Calculations on LuCr4C4 in I4/m with SevenNet-0 (machine-learned potential) yield a formation energy per atom of -0.33 eV per atom. With SevenNet-l3i5 (machine-learned potential), we obtain for CoCs2F6Li in P-3m1 an elastic stiffness constant C44 of 3.79 GPa, a Hill-averaged Poisson ratio of 0.332, a speed of sound (longitudinal, polycrystalline) of 2.894 km/s, a v_t (polycrystal) of 1.452 km/s and a Θ_D (elastic) of 186.2 K. Calculations on C10H8Br2F2Sb2Ni in P-1 with rVV10 yield a mass per unit volume of 3.204 g/cm3, an average distance from each atom to its closest neighbor of 1.353 angstrom, a unit-cell parameter a of 3.819 angstrom, a lattice parameter b of 8.875 angstrom, a c of 9.758 angstrom and an avg. NN distance at the Ni site (2 neighbors) of 1.844 angstrom. With LDA, we obtain for CaSn2Te3 in P-3m1 (under biaxial strain of +1% in the (0001) plane) a harmonic average of the effective mass of holes over crystal directions of 0.106 m_e, an energy relative to the unstrained structure of 1.240 meV/atom and a mean in-plane stress σ_∥ (positive = tensile) of 0.641 GPa. With PBEsol, we obtain for IrPdSi2 in P4mm a theoretical band gap E_g of 0.00 eV. Calculations on Co3Ga in Immm with AM05 yield a magnetic moment of 1.08 μB per atom. With HSE06, we obtain for GeSe3Tl2 in P-1 (under biaxial strain of -1.5% in the (001) plane) a theoretical minimum direct energy gap of 1.936 eV and a harmonic average of the effective mass of holes over crystal directions of 0.594 m_e. When unstrained GeSe3Tl2 (triclinic, P-1) is measured, the band gap is 1.7 eV. Calculations on wolframite-type ScTaO4 in P2/c (-1.2% uniaxial strain along [010]) with TM yield a harmonic average of the effective mass of holes over crystal directions of 2.874 m_e. With MACE-MPA-0 (machine-learned potential), we obtain for AuBa4PdSr6 in Pmmm a modulus of rigidity (Hill average) of 7.12 GPa, an E_Hill of 18.19 GPa, a Hill-averaged Poisson ratio of 0.277, a speed of sound (longitudinal, polycrystalline) of 2.479 km/s, a v_t (polycrystal) of 1.377 km/s and a Θ_D (elastic) of 123.3 K. Calculations on Fe8Au in Immm (spins ferromagnetic) with HSE06 yield a theoretical band gap E_g of 0.00 eV. Calculations on BeHg3STe3 in R3m with MACE-MPA-0 (machine-learned potential) yield an atomic volume of 30.8 Å^3/atom. With MS2, we obtain for carbon dioxide in Pa-3 a theoretical minimum direct energy gap of 7.259 eV. Calculations on Ir5Pt3 in I-4m2 with r2SCAN yield a mass per unit volume of 21.89 g/cm3, an average distance from each atom to its closest neighbor of 2.724 angstrom, a unit-cell parameter a of 3.881 angstrom, a c of 15.58 angstrom and an avg. NN distance at the Ir site (12 neighbors) of 2.745 angstrom. Calculations on Nb2Mo2S7Se in P3m1 with rev-vdW-DF2 yield a formation energy per atom of -1.06 eV per atom. With PBEsol, we obtain for Co2Mn3Ni2Pt in Fmmm (remark: doubtful) a formation energy per atom of -0.08 eV per atom. Calculations on AgEuFTe in P4/nmm with PBEsol+SOC yield a magnetic moment of 1.74 μB per atom. Calculations on Co8TiY3 in R3m with PBEsol yield a magnetic moment of 0.47 μB per atom. With optB86b-vdW, we obtain for Ni3P2 in P-4m2 a theoretical band gap E_g of 0.00 eV. Calculations on Ir3Mo5Ni2 in Cm (under 10 GPa pressure) with HSE12s yield an atomic volume of 13.4 Å^3/atom. With GW (G0W0@r2SCAN), we obtain for MgO6Sc2Sn in R3 a theoretical minimum direct energy gap of 5.904 eV. Calculations on Cu8Ga4Mn2ScTi in I4/mmm with PET-OMat-S (machine-learned potential) yield an atomic volume of 13.7 Å^3/atom. With PET-OMat-S (machine-learned potential), we obtain for Nb2NiSb in P2_1/m a formation energy per atom of -0.15 eV per atom. With MACE-MPA-0 (machine-learned potential), we obtain for Pb5Si5Sn6 in P3m1 (remark: without LO-TO splitting) a highest optical phonon frequency at Γ of 350 cm-1. Calculations on Hg2Mg3S4Se in R3m (+3% shear strain between [11-20] and [0001]) with r2SCAN yield a CBM effective mass of 0.16 m_e. With PBEsol, we obtain for Nb2Ta in Cmmm an atomic volume of 17.6 Å^3/atom. With r2SCAN, we obtain for BeNa2P2Sn in P3m1 a formation energy per atom of -0.47 eV per atom. With PET-MAD-S 1.6 (machine-learned potential), we obtain for BiO2Sr2Te3Y in Cm an atomic volume of 28.0 Å^3/atom. With r2SCAN, we obtain for MoO8Tl2W in Pmmm an atomic volume of 13.3 Å^3/atom. With HSE06, we obtain for a free-standing 2D crystal of BiGeSbTe4 (in-plane strain: +1.2%, biaxial) (remark: doubtful) an IP of 5.55 eV. Calculations on F6GaTl in R-3 with r2SCAN yield a modulus of rigidity (Hill average) of 24.69 GPa, an E_Hill of 59.79 GPa, an elastic stiffness constant C11 of 59.20 GPa, an elastic stiffness constant C12 of 3.41 GPa and an elastic stiffness constant C13 of 32.34 GPa. Calculations on GeSe2 in Fdd2 (-1.2% biaxial strain in the (100) plane) with r2SCAN yield a unit-cell parameter a of 12.52 angstrom, a lattice parameter b of 23.59 angstrom, a c of 7.292 angstrom, a mass per unit volume of 4.266 g/cm3, an average distance from each atom to its closest neighbor of 2.365 angstrom and a shortest Se nearest-neighbour distance of 2.357 angstrom. In experiments on unstrained GeSe2 (layered, α-GeS2 type, P21/c), the density is 4.39 g/cm³. Calculations on BaO3Pd in P6_3mc with HSE06 yield a CBM effective mass of 1.45 m_e.